First-principles data

Q: What does PBEsol on HSE06 geometries give for Cr on Al's site in wurtzite AlN (P63mc) (charge 0, spin 3/2, about Cs symmetry, nucleus: Al with 4 N at 1.89 to 1.90 Å, 3.13 Å from the atom with the most spin) (remark: the isotropic part lacks core polarization)?
A: The ²⁷Al isotropic hyperfine coupling constant is 4.50 MHz and the b(²⁷Al) = (A∥ − A_iso)/2 is 0.65 MHz.

Task: estimate the HSE06 hybrid DFT result for a vacancy of O next to a vacancy of O in theta-Al2O3 (C2/m) (charge -1, spin 1/2, on the O site with 3 Al at a mean 1.83 Å and the O site with 3 Al at a mean 1.79 Å, about C1 symmetry, nucleus: Al with 3 O at 1.79 to 1.84 Å, 3.15 Å from the atom with the most spin) (remark: the isotropic part lacks core polarization).
Answer: ²⁷Al isotropic hyperfine coupling constant 336 MHz and b(²⁷Al) = (A∥ − A_iso)/2 17.1 MHz